DFT results

Crystal; Space group; Functional; Remark; Formation energy from the elements [eV per atom]
KZnHgAlS4; C2; GGA-PBEsol; -; -0.82
TlNa2PSe4; I-42m; MACE-MPA-0 (machine-learned potential); -; -0.61
NbTiC2; Pmmn; HSE; -; -0.89
Ru3Co3Ta2; Fmmm; r2SCAN+rVV10; doubtful: it includes the strain energy of another functional's geometry; -0.11
NbWGe2Si2; Cm; BEEF-vdW; doubtful: it includes the strain energy of another functional's geometry; -0.20
Ta2ZrN3; Ima2; PET-OMat-S (machine-learned potential); -; -1.34
Ir2TiCa; P4/mmm; MS2; doubtful: it includes the strain energy of another functional's geometry; -0.52
K2LiSb; R3m; PET-OMat-S (machine-learned potential); -; -0.43
Zn2Cd3S3Se2; R3m; GGA-PBEsol; -; -0.66
LaYPdZn; Amm2; r²SCAN; -; -0.58
Sn3Ge2Si; P3m1; r²SCAN; -; 0.07
Al3InP2Sb2; Cm; OFR2; -; -0.33
TiHf2Se4Te2; C2/m; HSE06+D3(BJ); -; -1.24
W2VNb3; P3m1; PET-MAD-S 1.6 (machine-learned potential); -; -0.02
GaIn2Sc2La; I4/mmm; GGA-PBEsol; -; -0.52
AlHg2; Cmmm; DFT-LDA; -; 0.08